First-principles data

According to r2SCAN, ZrNiSi (C2/m) has an electronic DOS in a window of about ±0.2 eV centered on the Fermi energy of 0.665 states/eV per atom, a Drude ħω_p (rms average over x, y and z) of 3.520 eV and a ⟨ρλ⟩ (orientational average) of 13.52 10⁻¹⁶ Ω m².

At the PBEsol level, Au2In2SeS3 (Cm) shows a v_t (polycrystal) of 1.123 km/s and a Debye temperature from elastic wave velocities of 126.9 K.